Computed values

With HSE06+D3(BJ), we obtain for SnVPtS6 [Cm] a largest atomic spin magnetic moment of 1.198 μB.
Calculations on VTlF2 [R-3m, no. 166] with HSEsol yield a largest atomic spin magnetic moment of 2.447 μB.